- Dy₃Co₆Si₂ in Im-3m: GGA-PBE enthalpy of formation -0.5 eV per atom
- Y₂ScAlO₆ in I4/m: GGA-PBEsol enthalpy of formation -3.4 eV per atom
- IrNiGe₂ in P2₁/m: PET-OMat-S (machine-learned potential) enthalpy of formation -0.3 eV per atom
- B2 PdBe in Pm-3m: r²SCAN enthalpy of formation -0.6 eV per atom
- CaScFe4 in F-43m: MACE-MPA-0 (machine-learned potential) enthalpy of formation 0.1 eV per atom
- Sr₂TiZrO₆ in P4/mmm: GGA-PBE (remark: doubtful: it includes the strain energy of another functional's geometry) enthalpy of formation -3.2 eV per atom
- GeInSb₃Te₇ in P3m1: PET-OMat-S (machine-learned potential) (remark: doubtful: it includes the strain energy of another functional's geometry) enthalpy of formation -0.1 eV per atom
- BiGaO3 in I4/mcm: r²SCAN enthalpy of formation -1.6 eV per atom